DFT results

We ran PET-OMat-S+D3(BJ) (machine-learned potential) on an ordered Sc₀.₈In₀.₂N(110) slab (I4/mmm, No. 139) (9.1 Å film) and found that its surface energy is 1.52 J/m².

When a CoWP(001) slab (Pnma, No. 62) (10.0 Å film) is calculated with PBEsol, the surface energy is 2.80 J/m².

When the (0001) surface of beta-Sn3N4 (P63/m) (3.5 Å film) is calculated with PBE, the surface energy is 0.79 J/m².

When a KHgAs(112̄0) slab (P6₃/mmc, No. 194) (9.0 Å film) is calculated with PBE+D3 (remark: doubtful: it includes the strain energy of another functional's geometry), the surface energy is 0.47 J/m².

When a MoPt2-type VPt₂(010) slab (7.6 Å film) is calculated with PBE, the surface energy is 2.65 J/m².

When the (110) surface of Na2BrCl (P4/mmm) (8.7 Å film) is calculated with PBE+D3(BJ) (remark: doubtful: it includes the strain energy of another functional's geometry), the surface energy is 0.27 J/m².

When a rutile-type VF₂(001) slab (4.9 Å film) is calculated with PBE, the surface energy is 0.99 J/m².

When an In(001) slab (Im3̄m, No. 229) (5.6 Å film) is calculated with PBE (remark: doubtful: it includes the strain energy of another functional's geometry), the surface energy is 0.37 J/m². In the lab, In (I4/mmm) shows a mean surface energy of 0.674 J/m² (high temperature, near melting point).

We ran SevenNet-l3i5 (machine-learned potential) on an ordered W₀.₆Mo₀.₄(010) slab (Fmmm, No. 69) (8.9 Å film) and found that its surface energy is 2.98 J/m².

We ran PBEsol on a Hf₂ZrTiN₄(010) slab (C2/m, No. 12) (6.3 Å film) and found that its surface energy is 2.98 J/m².

When the (110) surface of B2 TiZn (Pm-3m) (11.0 Å film) is calculated with PBEsol, the surface energy is 2.12 J/m².

We ran PBE on a SrCdGeTe₄(100) slab (P4̄2m, No. 111) (4.2 Å film) and found that its surface energy is 0.15 J/m².

When a Zr₃Al(111) slab (Pm3̄m, No. 221) (7.6 Å film) is calculated with WC (remark: doubtful: it includes the strain energy of another functional's geometry), the surface energy is 1.88 J/m².

We ran PBE on a HfTi₂N₃(101̄0) slab (P3̄m1, No. 164) (8.0 Å film) and found that its surface energy is 2.51 J/m².

When a zinc-blende GaP(110) slab (F4̄3m, No. 216) (15.6 Å film) is calculated with PBE, the surface energy is 0.75 J/m². Measurements on it find a surface energy of 1.5 J/m² (single crystal, (110) face, indentation bend fracture).

We ran LDA (VWN) on a Ti₂NbAl₃(101̄0) slab (P3̄m1, No. 164) (15.6 Å film) (remark: doubtful: it includes the strain energy of another functional's geometry) and found that its surface energy is 2.17 J/m².

When an ordered ZnSe₀.₅Te₀.₅(112̄0) slab (R3m, No. 160) (4.1 Å film) is calculated with PBEsol, the surface energy is 0.28 J/m².

When the (010) surface of NbAs2 (C2/m) (5.1 Å film) is calculated with MACE-MPA-0 (machine-learned potential), the surface energy is 1.53 J/m².

We ran PBEsol on a PtPdSe₄(010) slab (P2₁/c, No. 14) (11.8 Å film) and found that its surface energy is 0.64 J/m².

When a Ta₂O₅(110) slab (Cmmm, No. 65) (7.3 Å film) is calculated with PBE (remark: doubtful: it includes the strain energy of another functional's geometry), the surface energy is 0.56 J/m².

We ran MACE-MPA-0+D3(BJ) (machine-learned potential) on an AlYO₃(112̄0) slab (P3m1, No. 156) (5.0 Å film) and found that its surface energy is 0.61 J/m².

We ran PBE on the (10-10) surface of cinnabar HgTe (P3121) (9.6 Å film) and found that its surface energy is 0.28 J/m².

When a chalcopyrite CuInS₂(110) slab (5.8 Å film) is calculated with PBEsol, the surface energy is 0.50 J/m².

We ran PBE on a rock-salt TiN(001) slab (Fm3̄m, No. 225) (10.5 Å film) (remark: doubtful: it includes the strain energy of another functional's geometry) and found that its surface energy is 1.18 J/m².

When the (010) surface of Al5GaSb6 (Cm) (13.2 Å film) is calculated with vdW-DF2 (remark: doubtful: it includes the strain energy of another functional's geometry), the surface energy is 0.57 J/m².

We ran BLYP on a NaTl-type LiCd(111) slab (7.6 Å film) (remark: doubtful: it includes the strain energy of another functional's geometry) and found that its surface energy is 0.71 J/m².

We ran PBE on the (100) surface of MoWSi4 (P4/nmm) (8.1 Å film) and found that its surface energy is 2.63 J/m².

We ran PBEsol on a FeNiCu(112̄0) slab (P3m1, No. 156) (3.7 Å film) and found that its surface energy is 2.38 J/m².

When a Ti(001) slab (Fm3̄m, No. 225) (8.2 Å film) is calculated with PBEsol, the surface energy is 1.80 J/m². In the lab, Ti (P63/mmc) shows a mean surface energy of 1.7 J/m².

We ran WC on a MgCd₂SeTe₂(112̄0) slab (P3m1, No. 156) (4.5 Å film) (remark: doubtful: it includes the strain energy of another functional's geometry) and found that its surface energy is 0.29 J/m².

We ran SevenNet-0 (machine-learned potential) on a ZnSnO₃(001) slab (C2/m, No. 12) (5.9 Å film) and found that its surface energy is 0.58 J/m².

We ran r2SCAN+D3(BJ) on the (001) surface of Cu (Fm-3m) (3.6 Å film) (remark: doubtful: it includes the strain energy of another functional's geometry) and found that its surface energy is 2.15 J/m². Experiment gives Cu (Fm-3m) a mean surface energy of 1.67 J/m² (near melting point).